* CaAg2GeS4 (I222): sX-LDA calculated VBM–CBM gap 1.09 eV